Q: What does r2SCAN molecular dynamics give for one impact of a neutral 35 eV Ar atom on GaN(0001), with three Cl for every four top Ga atoms (incident along the normal, aimed at a point 0.1 Å from the highest atom, which is Cl, on a line that passes 0.13 Å from Cl 2.1 Å above the top and 0.40 Å from Ga at the top, slab at 0 K, depths below the host's highest atom, negative above it) (remark: one trajectory, not a mean)?
A: The gain in potential energy (at 1 fs) is -0.02 eV, the gain in potential energy (at 6 fs) is 0.07 eV, the gain in potential energy (at 11 fs) is 1.13 eV, the gain in potential energy (at 16.3 fs) is 7.68 eV, the gain in potential energy (at 21.5 fs) is 18.65 eV and the gain in potential energy (at 26.1 fs) is 16.96 eV.

Task: estimate the HSE06-D3(BJ) on r2SCAN+rVV10 geometries result for one N2 molecule on free-standing pristine graphene (remark: r2SCAN+rVV10 missed its lab check on the few such cases measured).
Answer: adsorption energy (in its physisorption well, negative if bound) -0.122 eV

Task: estimate the ωB97X-D3(BJ) result for the gas-phase adduct of Mo(CH3O)Cl3 with CH3OH preceding protonolysis to Mo(CH3O)2Cl2 and HCl (triplet multiplicity).
Answer: entropy at 298 K and 1 bar relative to the separated reactants -172.9 J/(mol K), total Hirshfeld charge on the first reactant's atoms -0.20 e and net spin population on the first reactant's atoms 1.96

Q: What does PBEsol ΔSCF on r2SCAN+rVV10 geometries give for a C atom (bonded to 2 O and C) of intact adsorbed EtCOOH on fluorinated monoclinic HfO2(-111) surface (18.3 F/nm²) (adsorbed at a surface density of 0.76 × 10¹⁴ per cm²) (remark: not checked against measurements; the surface is metastable, as it has a lower form; a bond of the surface opens; less sure, as electrons probably drifted into a level that the hole pulls down)?
A: The core-level C 1s binding-energy shift (relative to C bonded to 2 O and C in gaseous EtCOOH) is 0.92 eV.

Q: What does r2SCAN-D4/SMD//B3LYP-D4 give for the aqueous cleavage of the Si-N bond of SiF3-NHSiH3 (a cluster model of silicon nitride) by acid hydrolysis with H3O⁺ (1 further explicit water, etchant at 1 mol/L, associative path) (remark: this method missed its lab check; the change with temperature is unreliable; with so few waters the barrier may be far off; ωB97M-V's Si-N barriers are far below those from measured etch rates)?
A: The log10 of the Eyring rate per bond in s⁻¹ (80 °C, 1 mol/L of etchant) is 3.4 and the log10 of the Eyring rate per bond in s⁻¹ (160 °C, 1 mol/L of etchant) is 4.0.

Q: What does PBEsol on r2SCAN geometries give for Sn-for-W substitution in amorphous Ru46W28N26 (avg. over sites) (remark: not checked against measurements; a learned potential made the glass; only 2 sites gave a value; sites were chosen for an easy hop of the host's atom)?
A: The barrier to hop into a neighbouring W vacancy is 1.65 eV.

Q: What does G0W0@ωB97X-D3(BJ)//ωB97X-D3(BJ) give for gaseous Ni(CO)2(thf) (name: dicarbonyl(tetrahydrofuran)nickel) (remark: not checked against measurements)?
A: The binding energy of occupied level 7 (counted from the highest, with levels of like energy grouped) is 13.0 eV, the binding energy of occupied level 8 (counted from the highest, with levels of like energy grouped) is 13.4 eV, the binding energy of occupied level 9 (counted from the highest, with levels of like energy grouped) is 13.6 eV, the binding energy of occupied level 10 (counted from the highest, with levels of like energy grouped) is 13.9 eV, the binding energy of occupied level 11 (counted from the highest, with levels of like energy grouped) is 14.9 eV and the binding energy of occupied level 12 (counted from the highest, with levels of like energy grouped) is 15.0 eV.

Q: What does r2SCAN+rVV10 give for one CO2 molecule in a-GeS2 (static structure, most stable location in one simulation box, center-to-nearest-atom distance in undisturbed glass: 1.25 Å, shortest contact: O···S 3.12 Å) (remark: a learned potential made the glass; a structure isn't fully relaxed)?
A: The harmonic wavenumber of the guest with the glass held still (highest mode) is 2400 cm-1, the harmonic wavenumber of the guest with the glass held still (2nd highest mode) is 1350 cm-1, the harmonic wavenumber of the guest with the glass held still (3rd highest mode) is 630 cm-1, the harmonic wavenumber of the guest with the glass held still (4th highest mode) is 620 cm-1, the harmonic wavenumber of the guest with the glass held still (5th highest mode) is 120 cm-1 and the harmonic wavenumber of the guest with the glass held still (6th highest mode) is 110 cm-1.

Task: estimate the ωB97M-V/C-PCM//B3LYP-D4 result for Si nitride Si-N scission by HF (SiF3-NHSiH3 cluster, aqueous phase) (no explicit water beyond the model, etchant concentration 1 mol·L⁻¹, associative mechanism) (remark: this method missed its lab check; ωB97M-V's Si-N barriers are far below those from measured etch rates).
Answer: Gibbs energy barrier at 25 °C (largest rise from the reactants or any minimum reached first) 85.9 kJ/mol and log10 of the Eyring rate per bond in s⁻¹ (25 °C, 1 mol/L of etchant) -2.2

Q: What does harmonic transition-state theory on optB88-vdW//rev-vdW-DF2 give for the decomposition of surface-bound (CH3)3CNH2 to surface-bound CH3C(CH2)(CH3)NH2 and H on Ru(0001) with 7.9 coadsorbed CO per nm² (A = 1.02 nm²) (remark: the same calculation in rev-vdW-DF2 missed its lab check on clean surfaces' barriers; may be too fast, as any rise to the separated fragments isn't counted)?
A: The log10 of the forward rate constant in s⁻¹ (200 °C) is 5.6, the log10 of the forward rate constant in s⁻¹ (300 °C) is 6.8 and the log10 of the forward rate constant in s⁻¹ (400 °C) is 7.7.

Q: What does PBEsol on HSE06 geometries give for Mg_Ga-Mg_Ga in GaP (charge -1, spin 1/2, about C2v symmetry, nucleus: Ga with 4 P at 2.33 to 2.37 Å, 4.47 Å from the atom with the most spin, mean of 4 alike) (remark: probably depends on the cell's size)?
A: The net spin on the atom (in its Voronoi cell) is 0.001 electrons.

Q: What does r2SCAN+rVV10 give for a Ti atom (in C9H24N3Ti; bonded to 3 N, and to 2 Si and Ti of the surface) of reacted Ti(NEtMe)4 (split into C9H24N3Ti (on Si and Ti) and C3H8N (on Ti)) on clean C54 TiSi2(001) surface (adsorbed at a surface density of 0.64 × 10¹⁴ per cm²) (remark: the thin slab distorts; the surface is metastable, as it has a lower form; other products may be lower)?
A: The shortest bond length Ti-N is 1.95 Å, the longest bond length Ti-N is 2.10 Å, the shortest bond length Ti-Si (to the surface) is 2.66 Å, the longest bond length Ti-Si (to the surface) is 2.67 Å, the bond length Ti-Ti (to the surface) is 3.40 Å and the height above the adsorbate-free surface's top heavy atom is 2.2 Å.